{"formula": "Al7N5", "sg": "P3m1", "case": "interstitial He", "xc": "DFT (r2SCAN)", "He–host binding energy for a single guest atom [eV]": -1.29, "excess volume of the cell with one added He atom over the pristine cell [Å3]": 3.8, "net spin moment change of the simulation cell after inserting one helium atom [Bohr magnetons]": 0.00}